Formula & Symmetry & Theory & Volume [Å³/atom] \\
\hline
Cd1 Hg2 S4 Zn1 & Cm, No. 8 & PET-OMat-S (machine-learned potential) & 24.9 \\
In1 Pt5 & Cmmm, No. 65 & r²SCAN & 15.9 \\